Within MACE-MPA-0 (machine-learned potential), Sn2CGe (space group Pmn2_1) is found to have a cell volume per atom of 22.0 Å3/atom.